At the HSE06 on r2SCAN geometries level, an O atom (bonded to 1 In, 1 Ga and 1 Zn at 1.84 to 2.12 Å) in low-density amorphous InGaZnO4 (4.75 g/cm³) (defect-free, quenched sample 4) (remark: such values missed their lab check; a learned potential made the glass) shows a ¹⁷O QCC (C_Q) of 4.59 MHz.